## AuAgSn4 in P4/mmm
r2SCAN-L results
remark: doubtful: it includes the strain energy of another functional's geometry
total-energy difference E − E_Imma: 6.09 meV atom⁻¹